Calculated properties

At the r2SCAN+rVV10 level, Tl$_2$CdSe$_4$ in #82 shows a mass that the first step takes up as O2 of 5.7 %. According to r2SCAN+rVV10, K$_2$CuInP$_2$ in #72 has a mass that the first step takes up as O2 of 3.6 %. According to r²SCAN, N3I in P21/m has a mass that the first step takes up as O2 of 23.7 %. At the r2SCAN+rVV10 level, PbCdSe$_2$ in #156 shows a mass that the first step takes up as O2 of 10.1 %. According to r2SCAN+rVV10, K$_2$SnSe$_3$ in #2 has a mass that the first step takes up as O2 of 7.4 %. At the r²SCAN level, CsCuSe$_4$ in #2 shows a mass that the first step takes up as O2 of 6.2 %. At the r2SCAN+rVV10 level, CoAsTe in #198 shows a mass that the first step takes up as O2 of 1.4 %. At the r2SCAN+rVV10 level, As2PoTe2 in Pnma shows a mass that the first step takes up as O2 of 7.8 %. According to r2SCAN+rVV10, K2SbAs3Te2 in P21/m has a mass that the first step takes up as O2 of 4.7 %. At the r²SCAN level, NaSnN in #186 shows a mass that the first step takes up as O2 of 1.8 %. According to r2SCAN+rVV10, K2Te3 in Cmc21 has a mass that the first step takes up as O2 of 5.2 %. At the r²SCAN level, RhIrTe$_4$ in #164 shows a mass that the first step takes up as O2 of 11.9 %. At the r2SCAN+rVV10 level, TlCuTe4 in P212121 shows a mass that the first step takes up as O2 of 2.6 %. According to r2SCAN+rVV10, Rb3TlAsTe4 in P3 has a mass that the first step takes up as O2 of 0.7 %. According to r2SCAN+rVV10, BiSe2 in C2/m has a mass that the first step takes up as O2 of 4.4 %. According to r2SCAN+rVV10, Pb2P2Se6 in P-31c has a mass that the first step takes up as O2 of 10.1 %.